Calculated properties

formula & space group & functional & result & observed \\
\hline
SrNi2B2 & Cmcm & r2SCAN meta-GGA & crystallographic density D_x 5.02 g cm⁻³; energy relative to competing phases -48 meV/atom; E_coh 5.09 eV/atom; Fermi-level density of states 0.34 per eV per atom & - \\
Sb3AsO6 & P21 & DFT (PBE) & crystallographic density D_x 4.54 g cm⁻³; E_coh 4.24 eV/atom & - \\
LiTiS2 & Fd-3m & DFT (PBE) & crystallographic density D_x 3.11 g cm⁻³; energy relative to competing phases 36 meV/atom; E_coh 4.66 eV/atom; Fermi-level density of states 0.59 per eV per atom & - \\
scheelite-type BaMoO4 & I41/a & r²SCAN+U & crystallographic density D_x 4.91 g cm⁻³; energy relative to competing phases -113 meV/atom & density 4.975 g/cm³ (298 K) \\
BaCuScTe3 & Cmcm & r2SCAN meta-GGA & crystallographic density D_x 5.88 g cm⁻³; energy relative to competing phases -23 meV/atom; E_coh 4.16 eV/atom & - \\
CsTc3Te3 & Immm & r²SCAN+rVV10 & crystallographic density D_x 6.57 g cm⁻³; energy relative to competing phases 305 meV/atom; E_coh 4.19 eV/atom; Fermi-level density of states 0.50 per eV per atom & - \\
CsTcCl3 & P63/mmc & r²SCAN+rVV10 & crystallographic density D_x 4.43 g cm⁻³; energy relative to competing phases 238 meV/atom; E_coh 3.65 eV/atom; Fermi-level density of states 0.57 per eV per atom & - \\
Fe4O5(OH)3 & P1 & r²SCAN+U & crystallographic density D_x 3.95 g cm⁻³; energy relative to competing phases 84 meV/atom & - \\
NaTl2WF6 & Fm-3m & r2SCAN meta-GGA & crystallographic density D_x 7.60 g cm⁻³; E_coh 4.17 eV/atom & - \\
NbV6Ge4As2 & P6/mmm & r2SCAN meta-GGA & crystallographic density D_x 7.23 g cm⁻³; energy relative to competing phases 46 meV/atom; E_coh 4.73 eV/atom; Fermi-level density of states 0.70 per eV per atom & - \\
KBe4SbO7 & F-43m & r2SCAN meta-GGA & crystallographic density D_x 4.41 g cm⁻³; energy relative to competing phases -21 meV/atom; E_coh 5.50 eV/atom & - \\
Lu2TaN3I2 & R3m & r²SCAN+rVV10 & crystallographic density D_x 8.77 g cm⁻³; energy relative to competing phases 77 meV/atom; E_coh 5.96 eV/atom; Fermi-level density of states 0.20 per eV per atom & - \\